DFT results

POF in #4 / HSE06+D3 / calculated smallest direct gap: 5.609 eV
21H-SiC in #156 / DD-r2SCANH / calculated smallest direct gap: 4.084 eV [measured: SiC (cubic, F-43m): smallest direct gap 6.0 eV (300 K)]